Computed values

When B6 Ca1 Hg2 O12 in P-1 is calculated with HSE (remark: without LO-TO splitting), the top zone-centre optical mode is 1564 cm-1.

We ran r²SCAN+rVV10 on Cl1 O4 Ta1 in Pc (remark: without LO-TO splitting) and found that its top zone-centre optical mode is 988 cm-1.

We ran r²SCAN on Ba1 C4 O4 in I4<sub>1</sub>/a (remark: without LO-TO splitting) and found that its top zone-centre optical mode is 1814 cm-1.

We ran r²SCAN+rVV10 on Br3 Hg1 Tl1 in P4/mmm (remark: without LO-TO splitting) and found that its top zone-centre optical mode is 190 cm-1.

We ran HSE on Be1 C1 O3 in R-3c (remark: without LO-TO splitting) and found that its top zone-centre optical mode is 1488 cm-1.

When Ba2 F6 Sr1 in Immm is calculated with HSE (remark: without LO-TO splitting), the top zone-centre optical mode is 312 cm-1.

When CuAu-ordered GaAlAs<sub>2</sub> is calculated with r²SCAN+rVV10 (remark: without LO-TO splitting), the top zone-centre optical mode is 378 cm-1.

We ran r²SCAN on B2 Cs1 O6 Ta1 in Cm (remark: without LO-TO splitting) and found that its top zone-centre optical mode is 1379 cm-1.